Computed values

1. tetragonal Na14Tl (space group P42/mnm): r2SCAN formation energy -0.02 eV per atom